Computed values

crystal & case & functional & Mo 4d character of the vertically ionized orbital [%] & Cl 3p character of the vertically ionized orbital [%] & r_rms (ionized orbital, vertical ionization) [Å] \\
\hline
gaseous MoCl5(py) & name: pentachloro(pyridine)molybdenum & ωB97M-V//ωB97X-D3(BJ) & 61 & 36 & 1.7 \\